Simulation summary

Task: estimate the r2SCAN on HSE06 geometries result for a defect pair of an O-site vacancy and Al incorporated on the Sn sublattice in rutile tin(IV) oxide (P42/mnm, #136) (charge +2, spin 1/2, about Cs symmetry, nucleus: Sn with 6 O at 2.04 to 2.08 Å, 4.63 Å from the atom with the most spin) (remark: the isotropic part lacks core polarization).
Answer: isotropic component of the tin-119 hyperfine tensor 18.2 MHz and ¹¹⁹Sn dipolar hyperfine coupling T (A∥ = a_iso + 2T) 0.39 MHz